Computed values

Formula; Space group; Functional; Density [g/cm³]; Energy relative to competing phases [meV atom⁻¹]; Energy of cohesion [eV/atom]; D(E_F) [per eV per atom]
AuSb3; R-3m; r2SCAN+rVV10; 9.15; 43; 3.05; 0.45